First-principles data

Compound & Symmetry & Functional & Result \\
\hline
Y₂ZnGe & P2₁/m & DFT-r2SCAN & Y 4d projected DOS at the Fermi level (states/eV per Y atom) 0.95; Zn 3d projected DOS at the Fermi level (states/eV per Zn atom) 0.013; Ge 4s projected DOS at the Fermi level (states/eV per Ge atom) 0.009; Ge 4p projected DOS at the Fermi level (states/eV per Ge atom) 0.14 \\
LaCu₆Au₆ & Immm & DFT-r2SCAN & La 5d projected DOS at the Fermi level (states/eV per La atom) 0.58; La 4f projected DOS at the Fermi level (states/eV per La atom) 0.073; Cu 3d projected DOS at the Fermi level (states/eV per Cu atom) 0.11; Au 5d projected DOS at the Fermi level (states/eV per Au atom) 0.069 \\
Pd3Si & C2/m & DFT-r2SCAN & Pd 4d projected DOS at the Fermi level (states/eV per Pd atom) 0.11; Si 3p projected DOS at the Fermi level (states/eV per Si atom) 0.14 \\
Er₅Ru₁₉P₁₂ & P-62m & DFT-r2SCAN & Er 5d projected DOS at the Fermi level (states/eV per Er atom) 0.34; Ru 4d projected DOS at the Fermi level (states/eV per Ru atom) 0.56; P 3p projected DOS at the Fermi level (states/eV per P atom) 0.12 \\
TiCo3B2 & P6/mmm & DFT-r2SCAN & Ti 3d projected DOS at the Fermi level (states/eV per Ti atom) 0.56; Co 3d projected DOS at the Fermi level (states/eV per Co atom) 0.52; B 2p projected DOS at the Fermi level (states/eV per B atom) 0.16 \\
Na2Ni2TiS4 & C2/m & DFT-r2SCAN & Ni 3d projected DOS at the Fermi level (states/eV per Ni atom) 0.95; Ti 3d projected DOS at the Fermi level (states/eV per Ti atom) 0.46; S 3p projected DOS at the Fermi level (states/eV per S atom) 0.23 \\
L10 CoPd & - & DFT-r2SCAN & Co 3d projected DOS at the Fermi level (states/eV per Co atom) 0.96; Pd 4d projected DOS at the Fermi level (states/eV per Pd atom) 0.25 \\
Ag₂Pd₂RhO₆ & C2/m & DFT-r2SCAN & Ag 4d projected DOS at the Fermi level (states/eV per Ag atom) 0.056; Pd 4d projected DOS at the Fermi level (states/eV per Pd atom) 0.94; Rh 4d projected DOS at the Fermi level (states/eV per Rh atom) 0.20; O 2p projected DOS at the Fermi level (states/eV per O atom) 0.29 \\
Ir3B2 & Fdd2 & DFT-r2SCAN & Ir 5d projected DOS at the Fermi level (states/eV per Ir atom) 0.81; B 2p projected DOS at the Fermi level (states/eV per B atom) 0.10 \\
La₂RuAu & P2/m & DFT-r2SCAN & La 5d projected DOS at the Fermi level (states/eV per La atom) 0.51; La 4f projected DOS at the Fermi level (states/eV per La atom) 0.069; Ru 4d projected DOS at the Fermi level (states/eV per Ru atom) 0.40; Au 5d projected DOS at the Fermi level (states/eV per Au atom) 0.046 \\
LaYPd₂Ga₂ & P-3m1 & DFT-r2SCAN & La 5d projected DOS at the Fermi level (states/eV per La atom) 0.89; La 4f projected DOS at the Fermi level (states/eV per La atom) 0.14; Y 4d projected DOS at the Fermi level (states/eV per Y atom) 0.81; Pd 4d projected DOS at the Fermi level (states/eV per Pd atom) 0.25; Ga 4s projected DOS at the Fermi level (states/eV per Ga atom) 0.025; Ga 4p projected DOS at the Fermi level (states/eV per Ga atom) 1.12 \\
Ca2Ni3RhGa4 & P-4m2 & DFT-r2SCAN & Ca 3d projected DOS at the Fermi level (states/eV per Ca atom) 0.32; Ni 3d projected DOS at the Fermi level (states/eV per Ni atom) 0.41; Rh 4d projected DOS at the Fermi level (states/eV per Rh atom) 0.30; Ga 4s projected DOS at the Fermi level (states/eV per Ga atom) 0.055; Ga 4p projected DOS at the Fermi level (states/eV per Ga atom) 0.42 \\
La₄O & Pm-3m & r2SCAN+rVV10 & La 5d projected DOS at the Fermi level (states/eV per La atom) 1.09; La 4f projected DOS at the Fermi level (states/eV per La atom) 0.13; O 2p projected DOS at the Fermi level (states/eV per O atom) 0.054 \\
Pt₂MnGe & Cmcm & DFT-r2SCAN & Pt 5d projected DOS at the Fermi level (states/eV per Pt atom) 0.18; Mn 3d projected DOS at the Fermi level (states/eV per Mn atom) 0.16; Ge 4s projected DOS at the Fermi level (states/eV per Ge atom) 0.067; Ge 4p projected DOS at the Fermi level (states/eV per Ge atom) 0.25 \\
LaPdO₃ & R-3c & DFT-r2SCAN & La 5d projected DOS at the Fermi level (states/eV per La atom) 0.043; La 4f projected DOS at the Fermi level (states/eV per La atom) 0.008; Pd 4d projected DOS at the Fermi level (states/eV per Pd atom) 0.81; O 2p projected DOS at the Fermi level (states/eV per O atom) 0.17 \\
Ni₃Te₂Se₄ & C2/m & DFT-r2SCAN & Ni 3d projected DOS at the Fermi level (states/eV per Ni atom) 0.38; Te 5s projected DOS at the Fermi level (states/eV per Te atom) 0.021; Te 5p projected DOS at the Fermi level (states/eV per Te atom) 0.24; Se 4p projected DOS at the Fermi level (states/eV per Se atom) 0.32 \\